## Ca3Mg3N4 (space group Pm)
r²SCAN+rVV10 results
calculated band gap: 2.37 eV